First-principles data

Crystal; Space group; System; Functional; Result
ordered ZnSe₀.₇₅S₀.₂₅; P4̄3m, No. 215; Se 3d core level, reference: 2H-NbSe2, in space group 194; DFT (r2SCAN); "binding energy relative to the valence band maximum 53.39 eV; core-level shift (CLS) 0.29 eV; initial-state contribution to the core-level shift -0.53 eV; final-state screening contribution to the chemical shift 0.82 eV"
CrMoF6; R-3; at 300 K; r²SCAN+U; "ω at 50% κph accumulation 65 1/cm; ω at 90% κph accumulation 179 1/cm"